First-principles data

derived from the filling of voids (a learned potential's choice of filling) gives CuInF6 (P312) a Li insertion capacity of 90 mAh/g. derived from the filling of voids (a learned potential's choice of filling) gives nickel metavanadate (C2/c) a Li insertion capacity of 102 mAh/g. r2SCAN meta-GGA predicts that AlVMoO7 (Pnma) has a Li insertion capacity of 46 mAh/g and an average Li insertion potential of 2.54 V. derived from the filling of voids (a learned potential's choice of filling) gives chromium dioxide (Pbcn) (element: Li) a Li insertion capacity of 295 mAh/g. derived from the filling of voids (a learned potential's choice of filling) predicts that Al2CrV2O11 (Cm) (element: Li) has a Li insertion capacity of 69 mAh/g. r2SCAN+U gives Ni4CoO8 (C2/m) a Li insertion capacity of 63 mAh/g and an average Li insertion potential of 3.95 V. derived from the filling of voids (a learned potential's choice of filling) predicts that SrCrTeO6 (P312) has a Li insertion capacity of 72 mAh/g. derived from the filling of voids (a learned potential's choice of filling) gives LiTi2O4 (Imm2) (element: Li) a Li insertion capacity of 154 mAh/g. r2SCAN+U gives ferric phosphate (Cmcm) a Li insertion capacity of 170 mAh/g and an average Li insertion potential of 3.30 V.